Calculated properties

Cu2O(100) with 5.6 bridging OH per nm² (a model of copper's native oxide), bis(ethylcyclopentadienyl)ruthenium adsorbed on a full inhibitor layer of acetic acid (bound by AcOH + OH* → C2H3O2* + H2O; 5.6 per nm²), less one molecule per cell,, 1.43 nm² cell / HSE06-D3(BJ)//r2SCAN+rVV10 (remark: not checked against measurements) / E_ads of the molecule (negative = bound) -0.80 eV
bare TiN(100), TiI4 adsorbed, 1.16 nm² cell / optB88-vdW//r2SCAN+rVV10 (remark: not checked against measurements) / E_ads of the molecule (negative = bound) -4.01 eV
OH-terminated amorphous TiO2 (4.1 OH nm⁻²), MoOCl4 adsorbed, lateral cell area: 1.46 nm² / HSE06-D3(BJ)//r2SCAN+rVV10 (remark: not checked against measurements; one patch of a glass that a learned potential made) / E_ads of the molecule (negative = bound) -1.35 eV
OH-terminated amorphous SiO2 (4.1 OH nm⁻²), tricarbonyl(trimethylenemethane)ruthenium adsorbed on a full inhibitor layer of 2,2,6,6-tetramethyl-3,5-heptanedione (enol) (bound by Hthd + OH* → C11H19O2* + H2O; 1.4 per nm²), lateral cell area: 1.45 nm² / r2SCAN+rVV10 (remark: not checked against measurements; one patch of a glass that a learned potential made; the reference layer relaxed to a lower form; the slab has a lower form) / E_ads of the molecule (negative = bound) -0.55 eV
bare tungsten(110), methoxo(methyl)bis(methylcyclopentadienyl)hafnium adsorbed on a full inhibitor layer of butylphosphonic acid (bound by BuPO3H2 → PC4H10O3* + ½ H2; 5.4 per nm²), lateral cell area: 1.48 nm² / r2SCAN+rVV10 (remark: not checked against measurements) / E_ads of the molecule (negative = bound) -0.63 eV
(3 NH2 + 1 NH3) per 4 top Al atoms on AlN(0001), Hf(NO3)4 adsorbed, lateral cell area: 1.00 nm² / HSE06-D3(BJ)//r2SCAN+rVV10 (remark: not checked against measurements; the adsorbed molecule has a nearly broken bond; the polar slab has an unscreened field) / E_ads of the molecule (negative = bound) -0.87 eV
OH-terminated amorphous HfO2 (6.7 OH nm⁻²), tetrakis(dimethylamido)hafnium adsorbed on a full inhibitor layer of iodoethane (bound by EtI → C2H5* + I*; 1.7 per nm²), less one molecule per cell,, lateral cell area: 1.19 nm² / optB88-vdW//r2SCAN+rVV10 (remark: not checked against measurements; includes a rearrangement of the surface; one patch of a glass that a learned potential made) / E_ads of the molecule (negative = bound) -1.62 eV
bare ruthenium(0001), RuO4 adsorbed on a full inhibitor layer of bis(dimethylamino)dimethylsilane (bound by SiMe2(NMe2)2 → SiC6H17N2* + ½ H2; 1.9 per nm²), less one molecule per cell,, lateral cell area: 1.57 nm² / r2SCAN+rVV10 (remark: not checked against measurements) / E_ads of the molecule (negative = bound) -4.93 eV
OH-terminated amorphous Ta2O5 (4.7 OH nm⁻²), HfCl4 adsorbed, lateral cell area: 1.27 nm² / HSE06-D3(BJ)//r2SCAN+rVV10 (remark: not checked against measurements; one patch of a glass that a learned potential made; the slab has a lower form) / E_ads of the molecule (negative = bound) -2.33 eV
bare molybdenum(110), tetrakis(dimethylamido)molybdenum adsorbed on a full inhibitor layer of bis(dimethylamino)dimethylsilane (bound by SiMe2(NMe2)2 → SiC6H17N2* + ½ H2; 2.0 per nm²), lateral cell area: 1.54 nm² / r2SCAN+rVV10 (remark: not checked against measurements) / E_ads of the molecule (negative = bound) -0.55 eV
OH-terminated amorphous Al2O3 (7.2 OH nm⁻²), Mo(C6H6)2 adsorbed on a full inhibitor layer of acetic acid (bound by AcOH + OH* → C2H3O2* + H2O; 5.4 per nm²), less one molecule per cell,, lateral cell area: 1.11 nm² / HSE06-D3(BJ)//r2SCAN+rVV10 (remark: not checked against measurements; a structure isn't fully relaxed; one patch of a glass that a learned potential made; the reference layer relaxed to a lower form; the slab has a lower form) / E_ads of the molecule (negative = bound) -0.79 eV
bare copper(111), RuO4 adsorbed on a full inhibitor layer of 2,2,6,6-tetramethyl-3,5-heptanedione (enol) (bound by Hthd → C11H19O2* + ½ H2; 1.3 per nm²), less one molecule per cell,, lateral cell area: 1.48 nm² / r2SCAN+rVV10 (remark: not checked against measurements; a better pose may have been missed; the inhibitors move aside, over an unknown barrier) / E_ads of the molecule (negative = bound) -3.93 eV